DFT results

Sn2Sr3O7 in Cmc21, no. 36
functional: r2SCANh
E_f: -2.6 eV per atom

Co2Si (dicobalt silicide) in Pnma, no. 62
functional: r2SCAN+rVV10
E_f: -0.3 eV per atom
experiment: formation enthalpy -27.6 kcal/mol, or -0.399 eV/atom (298 K, listed as formation energy)

SnPt5 in C2/m, no. 12, no spin
functional: r2SCAN
E_f: -0.2 eV per atom

FeAg2SiSe4 in Pmn21, no. 31
functional: r2SCAN
E_f: -0.3 eV per atom

Ag2Pt in P-3m1, no. 164
functional: r2SCAN
E_f: -0.1 eV per atom

Ag2ZnSnS4 (AZTS) in I-4, no. 82
functional: HSE06
E_f: -0.5 eV per atom

SnCdAg2Te3S in P1, no. 1
functional: r2SCAN
E_f: -0.3 eV per atom

Lu2O2S (lutetium oxysulphide) in P-3m1, no. 164
functional: r2SCAN
E_f: -3.5 eV per atom